formula  space group  system  experiment  method  remark  result
NiAs-type MgTe  P63/mmc  -  MgTe (phase not stated): band gap 3.6 eV  HSE06  -  computed bandgap energy 1.47 eV
tetragonal Al1 Mo2 W1  P42/mmc  -  -  r²SCAN-L  -  electronic DOS in a window of about ±0.2 eV centered on the Fermi energy 0.456 states/eV per atom
hexagonal Ag1 F2 K1  P63/mmc  -  -  PBEsol+D3(BJ)  -  computed direct gap Eg,dir 1.937 eV
orthorhombic Br3 Cl1 Cs2 Pd1  Amm2  -  -  HSE06  -  computed direct gap Eg,dir 2.906 eV
tetragonal F5 Pd1 Rb2  P4/mmm  biaxial ε∥ = +1.2%, (100) plane  -  r2SCAN  -  unit-cell edge length c 4.271 Å; density 3.934 g/cc; mean nearest-neighbor separation 2.247 Å; distance from rubidium to the closest atom in its first coordination shell 3.007 Å; first-shell Rb bond distance (max.) 3.060 Å; strain perpendicular to the (100) plane -0.558 %
HfSi  Cmcm  -  HfSi (Pnma): formation enthalpy -142 kJ/mol (298 K)  r²SCAN+SOC  doubtful: it includes the strain energy of another functional's geometry  ΔHf -0.85 eV/atom
tetragonal Cu2 Se4 Zn1 Zr1  I-4  -  -  PBEsol  -  Debye temperature ΘD from the average sound velocity 184.5 K
tetragonal magnesium boron nitride  P4/mmm  +2.4% uniaxial deformation along [110], cell otherwise fixed  -  HSE06  -  computed bandgap energy 1.18 eV